| Compound | Space group | Functional | Long-wave birefringence by independent particles | Long-wave refractive index by independent particles |
|---|---|---|---|---|
| Rb2Te2 | Pbam | r2SCAN+rVV10 with independent particles and HSE06's gap, at long wavelengths | 0.659 | 2.38 |
| BiGaRb2H2 | Imm2 | r2SCAN+rVV10 with independent particles and r2SCAN+rVV10's gap, at long wavelengths | 0.689 | 2.61 |
| Al3CaLiN4 | I41/a | r2SCAN with independent particles and HSE06's gap, at long wavelengths | 0.045 | 2.08 |
| HgBaTeS | Cmc21 | r2SCAN with independent particles and vdW-DF-cx's gap, at long wavelengths | 0.393 | 3.08 |
| Rb4Te2O3 | P3m1 | r2SCAN with independent particles and HSE06's gap, at long wavelengths | 0.064 | 1.90 |
| CdAlSbS | R3m | r2SCAN+rVV10 with independent particles and HSE06's gap, at long wavelengths | 0.027 | 2.72 |
| AsPSe3 | R3m | r2SCAN+rVV10 with independent particles and HSE06's gap, at long wavelengths | 0.936 | 5.81 |
| BaGeN2 | Cmce | r2SCAN with independent particles and HSE06's gap, at long wavelengths | 0.019 | 2.25 |